DFT results

According to r²SCAN on HSE06 geometries, the Ta_Hf–Sr_Hf center in ordered Hf0.5Zr0.5O2 [Pc, no. 7] (polar orthorhombic phase, Hf and Zr in alternate (001) planes, charge 0, spin 1/2, about C1 symmetry, nucleus: O with 1 O at 2.08 Å, 2 Zr at 2.20 to 2.33 Å and 2 Hf at 2.21 to 2.24 Å, 2.08 Å from the atom with the most spin) (remark: this charge is never the stable one) has a ¹⁷O quadrupole coupling constant of -5.29 MHz and a local spin population from Voronoi analysis of 0.355 electrons.
According to r²SCAN on HSE06 geometries, Rh on Al's site in alpha-Al2O3 [R-3c] (charge -1, spin 1/2, about C1 symmetry, nucleus: O with 3 Al at 1.82 to 1.98 Å and 1 Rh at 2.07 Å, 2.07 Å from the atom with the most spin) has a ¹⁷O quadrupole coupling constant of 2.51 MHz and a local spin population from Voronoi analysis of 0.009 electrons.
At the r²SCAN on HSE06 geometries level, the F_i–Ba_Hf center in monoclinic HfO2 [P21/c, no. 14] (charge 0, spin 1/2, about C1 symmetry, nucleus: O with 2 Hf at 2.08 to 2.23 Å, 1 O at 2.33 Å and 1 Ba at 2.43 Å, with the most spin) (remark: a lower, rearranged state exists) shows a ¹⁷O quadrupole coupling constant of -10.8 MHz and a local spin population from Voronoi analysis of 0.646 electrons.
According to PBEsol on HSE06 geometries, the Ta_Zr defect in monoclinic ZrO2 [P21/c, no. 14] (charge 0, spin 1/2, about C1 symmetry, nucleus: O with 1 Ta at 2.12 Å and 3 Zr at 2.16 to 2.27 Å, 2.12 Å from the atom with the most spin) (remark: the sign means little, as η is near 1) has a ¹⁷O quadrupole coupling constant of 1.00 MHz.
At the r²SCAN on HSE06 geometries level, the Tc_Ge defect in rutile GeO2 [P42/mnm, no. 136] (charge -1, spin 1, about D2h symmetry, nucleus: O with 3 Ge at 1.85 to 1.93 Å, 3.47 Å from the atom with the most spin, mean of 4 alike) shows a ¹⁷O quadrupole coupling constant of 7.80 MHz and a local spin population from Voronoi analysis of 0.000 electrons.
At the PBEsol on HSE06 geometries level, the Os_Zn defect in ZnO (charge +1, spin 3/2, about Cs symmetry, nucleus: O with 3 Zn at 1.95 to 2.07 Å and 1 Os at 1.96 Å, 1.96 Å from the atom with the most spin, mean of 2 alike) (remark: the ground state is unsure; the sign means little, as η is near 1) shows a ¹⁷O quadrupole coupling constant of -1.53 MHz.
At the r²SCAN on HSE06 geometries level, the N_O–Al_Si center in zircon-type HfSiO4 (charge +3, spin 1/2, about C1 symmetry, nucleus: O with 1 Si at 1.63 Å and 2 Hf at 2.14 to 2.22 Å, 3.14 Å from the atom with the most spin) shows a ¹⁷O quadrupole coupling constant of -2.25 MHz and a local spin population from Voronoi analysis of 0.006 electrons.
According to r²SCAN on HSE06 geometries, the Sb_Y defect in cubic Y2O3 [Ia-3, no. 206] (charge -3, spin 1/2, on the Y site with 6 O at a mean 2.28 Å, about C2 symmetry, nucleus: O with 3 Y at 2.20 to 2.23 Å, 3.26 Å from the atom with the most spin, mean of 2 alike) (remark: this charge is never the stable one) has a ¹⁷O quadrupole coupling constant of -0.79 MHz and a local spin population from Voronoi analysis of 0.029 electrons.
According to r²SCAN on HSE06 geometries, the P_Si defect in zircon-type ZrSiO4 (charge -2, spin 1/2, about C1 symmetry, nucleus: O with 1 Si at 1.66 Å and 2 Zr at 2.08 to 2.31 Å, 2.87 Å from the atom with the most spin) (remark: this charge is never the stable one; the sign means little, as η is near 1) has a ¹⁷O quadrupole coupling constant of 2.83 MHz.
According to r²SCAN on HSE06 geometries, the Zn_Ti defect in rutile (TiO2) (charge -1, spin 1/2, about Cs symmetry, nucleus: O with 2 Ti at 2.09 Å and 1 Zn at 2.11 Å, with the most spin) (remark: this charge is never the stable one) has a ¹⁷O quadrupole coupling constant of -12.9 MHz and a local spin population from Voronoi analysis of 0.814 electrons.
At the r²SCAN on HSE06 geometries level, the Cr_La defect in hexagonal La2O3 (charge -2, spin 5/2, about C1 symmetry, nucleus: O with 1 Cr at 2.03 Å and 3 La at 2.35 to 2.43 Å, 2.03 Å from the atom with the most spin, mean of 2 alike) (remark: this charge is never the stable one; the ground state is unsure) shows a ¹⁷O quadrupole coupling constant of -1.54 MHz and a local spin population from Voronoi analysis of 0.079 electrons.
According to r²SCAN on HSE06 geometries, magnesium-site vanadium in MgO (charge +2, spin 1/2, about D4h symmetry, nucleus: O with 6 Mg at 2.06 to 2.12 Å, 4.68 Å from the atom with the most spin, mean of 8 alike) has a ¹⁷O quadrupole coupling constant of -0.18 MHz and a local spin population from Voronoi analysis of 0.001 electrons.